Compound  Symmetry  Case  Method  Remark  Engineering tensile strain at the peak stress [%]
cubic Si  No. 227  tensile axis ∥ [210], all other σij = 0  RPBE  not checked against measurements  22.5
cubic CdTe  No. 216  tensile axis ∥ [110], all other σij = 0  RPBE  not checked against measurements  27.5
trigonal SiO2  No. 152  low-quartz structure, tension ∥ [0001], all other σij = 0  DFT-r2SCAN  not checked against measurements; in r2SCAN an instability sets in before the peak; the crystal gives way abruptly  47.5
hexagonal SiC  No. 186  polytype 4H, tensile axis [10-11], other σij = 0  DFT-r2SCAN  not checked against measurements  19.1
cubic Al  No. 225  tensile axis ∥ [211], all other σij = 0  DFT-r2SCAN  not checked against measurements; in r2SCAN an instability sets in before the peak  17.5
Ge  Fd-3m  in tension along [221], other stresses relaxed  DFT-r2SCAN  not checked against measurements  20
cubic ScAl3  No. 221  L1_2 phase, under uniaxial tensile stress along [111]  RPBE  not checked against measurements  27.5
cubic C  No. 227  tensile axis ∥ [110], all other σij = 0  DFT-r2SCAN  not checked against measurements; in r2SCAN an instability sets in before the peak  25
tetragonal MoSi2  No. 139  C11b structure, uniaxial tension along [101], all other stress components relaxed  DFT-r2SCAN  not checked against measurements; in r2SCAN an instability sets in before the peak  15
cubic BN  No. 216  tensile axis ∥ [111], all other σij = 0  DFT-PBEsol  not checked against measurements  10.6
Ir  Fm-3m  in tension along [211], other stresses relaxed  RPBE  not checked against measurements; in r2SCAN an instability sets in before the peak  12.5
cubic InP  No. 216  tensile axis ∥ [211], all other σij = 0  RPBE  not checked against measurements  17.5